Computed values

| compound | symmetry | case | functional | remark | formation energy [eV] |
|---|---|---|---|---|---|
| HgZn5S4Se2 | P1 | neutral Hg-on-S antisite (site 1 of 4), 24-atom cell, from the pure elements | r²SCAN | - | 4.6 |
| ordered Ta0.5Nb2.5Ir | P-4m2 | neutral niobium vacancy (VNb) (site 1 of 2), 32-atom cell, μi = μi(pure element) | r²SCAN | - | 3.3 |
| TiPbO4 | I4_1md | neutral oxygen vacancy (VO) (next to 1 Pb and 2 Ti), 24-atom cell, μi = μi(pure element) | SOGGA | doubtful: it includes the strain energy of another functional's geometry | 1.4 |
| half-Heusler MgPtSn | - | neutral platinum vacancy (VPt), 24-atom cell, μi = μi(pure element) | r²SCAN | - | 2.4 |
| CaAg2Cu9 | C2/m | neutral Cu vacancy (site 2 of 3), 36-atom cell, from the pure elements | BEEF-vdW | doubtful: it includes the strain energy of another functional's geometry | 0.4 |
| CaCu3S3 | R-3 | neutral Cu-on-S antisite, 28-atom cell, from the pure elements | HSE06 | doubtful: it includes the strain energy of another functional's geometry | 2.4 |
| TiNbCo8Al2 | P3m1 | neutral Ti-on-Al antisite (next to 3 Al, 12 Co and 1 Ti), 36-atom cell, from the pure elements | PET-OMat-S (machine-learned potential) | - | -0.4 |
| HfFe2Ge | Fm-3m | neutral Ge vacancy, 32-atom cell, from the pure elements | r²SCAN | doubtful: the run may have ended in a false, metastable or unconverged electronic or spin state | 6.4 |
| Hf2Zn3In | Fmmm | neutral zinc vacancy (VZn) (next to 6 Hf, 1 In and 4 Zn), 36-atom cell, μi = μi(pure element) | N12 | doubtful: it includes the strain energy of another functional's geometry | 2.1 |
| Zr2Sn3S5Se5 | P3m1 | neutral selenium vacancy (VSe) (site 1 of 5), 45-atom cell, μi = μi(pure element) | r2SCAN+rVV10 | - | 1.6 |
| In5Ga2P3Sb4 | Cm | neutral phosphorus vacancy (VP) (site 2 of 3), 42-atom cell, μi = μi(pure element) | r2SCAN+D3(BJ) | - | 2.2 |
| SrFe2PAs | I4mm | neutral strontium vacancy (VSr), 25-atom cell, μi = μi(pure element) | MS-B86bl | doubtful: it includes the strain energy of another functional's geometry | 2.8 |